First-principles data

compound, symmetry, case, theory, remark, result
MgWN2, "P-6m2, #187", -, HSE06, -, calculated band gap 1.46 eV
half-Heusler MnCoSb, F-43m, -, r2SCAN, -, V/N 16.7 Å^3/atom
BeAl2SbAsTe, P3m1, -, r²SCAN+rVV10, -, ΔEf -0.38 eV/atom
KAl7Si2F30, "R-3m, #166", -, r2SCAN, -, average surface energy of the equilibrium crystal shape 0.33 J m⁻²; percentage of total facet area from the dominant form in the equilibrium morphology 63 %; equilibrium morphology flatness 3.03; elongation of the Wulff shape 1; Wadell sphericity of the Wulff polyhedron 0.72; formation energy at a particle size of 5 nm -3.645 eV/atom
Mg2SiO4, Fd-3m, -, TASK, -, "excess of the minimum direct energy gap over Eg (DFT, TASK functional) 0.00 eV"
WB, Pnma, (102) surface, r2SCAN, -, surface formation energy 2.69 J m⁻²
Nb2Fe2GeSi, "Pmc21, #26", -, r2SCAN, -, mean formation energy of a set of vacancies 1.87 eV
In2GaAlAs4, "R3m, #160", (11-20) slab, r²SCAN+rVV10, -, ionization energy 5.26 eV
La6GeTe7, P21, (102) surface, r2SCAN, "on (102), next to Ge and La", r2SCAN dissociative adsorption energy of H2 (adjacent fragments) -0.82 eV
MgZr4, "I4/m, #87", -, r2SCAN, -, bulk modulus K 80 GPa
NaLiCa2Lu2Si2O8F4, "Fdd2, #43", (010) slab, r2SCAN, -, surface formation energy 1.53 J m⁻²
Ca2NiAu, Amm2, compare: mixture, BEEF-vdW against the same mixture relaxed again, -, formation energy from competing phases (BEEF-vdW) 50 meV/atom
CdInO(OH)2F, "Cm, #8", (001) slab, r²SCAN+rVV10, may be polar, surface formation energy 0.84 J m⁻²
L21 MgNi2Sn, -, -, HSE06, -, total magnetic moment per atom 0.00 μB per atom
Ni2FeSbO6, "R3, #146", -, HSE06, -, calculated minimum direct energy gap 3.39 eV; ρ_calc 6.24 g/cm^3; energy above the convex hull of competing phases 22 meV/atom
NiRu3, "P63/mmc, #194", "(20-21) slab, no spin", r2SCAN, -, surface formation energy 2.78 J m⁻²